HSE06 run on BeCd3S2Te2 (space group P3m1, #156), at 6 gigapascals (remark: without LO-TO splitting) finished: highest zone-center phonon = 617 cm-1
r2SCAN run on Sb2SO6 (space group C2/c, #15), -0.75% equibiaxial strain in (010) (remark: without LO-TO splitting) finished: highest zone-center phonon = 1184 cm-1
rVV10 run on ZrSHCl (space group R3m), -1.2% uniaxial strain along [1-100] (remark: without LO-TO splitting) finished: highest zone-center phonon = 1338 cm-1
PET-OMat-S (machine-learned potential) run on Rh2NiTi3 (space group P4/mmm, #123) (remark: without LO-TO splitting) finished: highest zone-center phonon = 258 cm-1
WC run on KIBr2 (space group P63/mmc, #194) (remark: without LO-TO splitting) finished: highest zone-center phonon = 209 cm-1
PBEsol run on TiBaF6 (space group Fm-3m, #225) (remark: without LO-TO splitting) finished: highest zone-center phonon = 621 cm-1
PET-OMat-S (machine-learned potential) run on Cu2Pt (space group Cmcm, #63) (remark: without LO-TO splitting) finished: highest zone-center phonon = 216 cm-1
r2SCAN run on TiNb3C4 (space group Pm-3m), on the lattice of Nb3CrC4 (remark: without LO-TO splitting) finished: highest zone-center phonon = 615 cm-1
Stillinger-Weber (force field) run on ZnHg2Cd2S5 (space group I-4m2, #119), -0.5% equibiaxial strain in (001) (remark: without LO-TO splitting) finished: highest zone-center phonon = 432 cm-1
BLYP run on RhLaSi (space group P4/nmm, #129) (remark: without LO-TO splitting) finished: highest zone-center phonon = 287 cm-1
PBEsol run on CuNaSe (space group Cmcm, #63), at 4 gigapascals (remark: without LO-TO splitting) finished: highest zone-center phonon = 327 cm-1
PBEsol run on MgNaCsSe2 (space group I-4m2, #119) (remark: without LO-TO splitting) finished: highest zone-center phonon = 270 cm-1
MACE-MPA-0+D3(BJ) (machine-learned potential) run on Bi6Ca4O13 (space group Amm2, #38), at 15 gigapascals (remark: without LO-TO splitting) finished: highest zone-center phonon = 762 cm-1
r2SCAN+rVV10 run on Ti2PtS3Se3 (space group P3m1, #156), lattice fixed to that of PtZr2S3Se3 (remark: without LO-TO splitting) finished: highest zone-center phonon = 317 cm-1
r2SCAN run on Cd4Hg3S6Se (space group R3m), at 4 GPa (remark: without LO-TO splitting) finished: highest zone-center phonon = 316 cm-1
PBEsol run on GaScIn2N4 (space group I4/mmm), at 8 GPa (remark: without LO-TO splitting) finished: highest zone-center phonon = 610 cm-1